DFT results

Task: estimate the r2SCAN meta-GGA result for Sr4Rh(100) surface (space group Cmce, orthorhombic) (slab: large).
Answer: energy of hydrogen adsorption with the regularized-restored SCAN (r²SCAN) functional -0.698 eV

Q: What does r2SCAN meta-GGA give for Y7Sn3C2(001) surface (space group I4/mmm, tetragonal)?
A: The energy of hydrogen adsorption with the regularized-restored SCAN (r²SCAN) functional is 0.324 eV, the r2SCAN-calculated adsorption energy E_ads for CO is -0.85 eV and the E_ads(H) − E_ads(CO) (r²SCAN) is 1.17 eV.

Q: What does r2SCAN meta-GGA give for CoNi3Ge4(012) surface (space group P21/m, monoclinic)?
A: The energy of hydrogen adsorption with the regularized-restored SCAN (r²SCAN) functional is -0.29 eV.

Q: What does r2SCAN meta-GGA give for Lu2Ni4SiP3(103) surface (space group P4mm, tetragonal)?
A: The energy of hydrogen adsorption with the regularized-restored SCAN (r²SCAN) functional is -0.44 eV, the energy of sulfur adsorption with the regularized-restored SCAN (r²SCAN) functional is -2.468 eV and the r2SCAN-calculated ΔΔE_ads(H − S) is 2.03 eV.